Au2SiTe4 (101) [I-42m], t_film = 5.2 Å
functional: r2SCAN
density of states within about 0.2 eV of the Fermi level: 0.758 states/eV per atom

Ti10Sn7 (11-20) [P-31m], t_film = 8.1 Å
functional: HSE06
density of states within about 0.2 eV of the Fermi level: 0.740 states/eV per atom

Pb8Te [I4/mmm]
functional: LDA
density of states within about 0.2 eV of the Fermi level: 0.590 states/eV per atom

HfV2P (100) [Cmcm], t_film = 6.7 Å
functional: HSE06
density of states within about 0.2 eV of the Fermi level: 0.625 states/eV per atom

Nb2Ru (001) [I4/mmm], t_film = 4.8 Å
functional: HSE06
density of states within about 0.2 eV of the Fermi level: 0.998 states/eV per atom

InGa4Al [C2/m], (100) surface, 13.5 Å film
functional: PBEsol
remark: doubtful
density of states within about 0.2 eV of the Fermi level: 0.375 states/eV per atom

Ta2Pd (001) [Fmmm], t_film = 12.8 Å
functional: MS0
density of states within about 0.2 eV of the Fermi level: 0.969 states/eV per atom

BaRhIrSn2 (100) [I-4m2], t_film = 8.9 Å
functional: rMS-RPBEl
density of states within about 0.2 eV of the Fermi level: 0.498 states/eV per atom

AuSb [Fm-3m]
functional: HSE12s
density of states within about 0.2 eV of the Fermi level: 0.423 states/eV per atom
mean Fermi velocity: 14.25 10⁵ m/s

La4Ga2Al [R-3m], (10-11) surface, 8.8 Å film
functional: r2SCAN+D3(BJ)
density of states within about 0.2 eV of the Fermi level: 0.697 states/eV per atom

RuPt [R-3m], (11-20) surface, 5.4 Å film
functional: PBEsol
density of states within about 0.2 eV of the Fermi level: 1.636 states/eV per atom

Co3Al4 [R3m]
functional: HSE06
density of states within about 0.2 eV of the Fermi level: 0.296 states/eV per atom
spin polarisation near the Fermi level: -19.36 %
largest spin moment on one atom: 1.902 μB

Ti5ZnGa2 (100) [I4/mmm], t_film = 9.9 Å
functional: HISS
density of states within about 0.2 eV of the Fermi level: 0.562 states/eV per atom

CaLa4N4 (101) [I4/m], t_film = 8.9 Å
functional: r2SCAN+SOC
density of states within about 0.2 eV of the Fermi level: 0.621 states/eV per atom

V10Mn (001) [C2/m], t_film = 4.9 Å
functional: r2SCAN+rVV10
remark: doubtful
density of states within about 0.2 eV of the Fermi level: 0.785 states/eV per atom
spin polarisation near the Fermi level: -10.40 %
largest spin moment on one atom: 2.197 μB

Ag3Cu7 [Pmmm], (110) surface, 8.1 Å film
functional: HSE12s
remark: doubtful
density of states within about 0.2 eV of the Fermi level: 0.255 states/eV per atom